Simulation summary

Compound	Case	Theory	Remark	Result
Si(100)-2×1 fully terminated by H–Si–Si–H dimers	reaction Si-H* + Ti(C5Me5)(OMe)3 → Si-Ti(C5Me5)(OMe)2* + MeOH (ligand exchange on a hydrogen-ended surface), computational cell spanning 1.18 nm^2	HSE06-D3(BJ)//r2SCAN+rVV10	its k-points omit Γ, so the gap may be too wide; the saddle may be that of another motion	computed gap of the thin slab with its surface states (at the transition state) 2.03 eV
(101) face of α-cristobalite (SiO₂) bearing 4.9 single silanols (≡Si–OH) per square nanometre	reaction O-SiH2(NHtBu)* + N2O → O-SiH(NHtBu)(OH)* + N2 (oxidant's insertion; following O-H* + SiH2(NHtBu)2 → O-SiH2(NHtBu)* + tBuNH2; the grafted Si is bonded to one O of the surface), computational cell spanning 1.63 nm^2	r2SCAN+rVV10	-	computed gap of the thin slab with its surface states (after the step, with any gaseous product gone) 5.35 eV